DFT results

At the PET-OMat-S (machine-learned potential) level, IrGeP (space group #31) (remark: without LO-TO splitting) shows a highest optical phonon frequency at Γ of 452 1/cm.
At the MS-B86bl level, the point defect Mg_Cd⁰ in CsMg3CdAs3 (space group #25) (32-atom host supercell, chemical potentials taken from the elemental phases) (remark: doubtful: it includes the strain energy of another functional's geometry) shows a defect formation energy of -0.8 eV.
At the DFT (PBEsol) level, the (11-20) surface plane of ordered CaAuAs0.5Sb0.5 (space group #156) (film thickness 9.0 Å) shows an electron affinity χ of 3.3 eV.
According to MS0, the point defect S_Bi in MgAgBi (space group #129) (1 in every 8 substituted) (remark: doubtful: it includes the strain energy of another functional's geometry) has a substitution energy E_sub of -0.6 eV.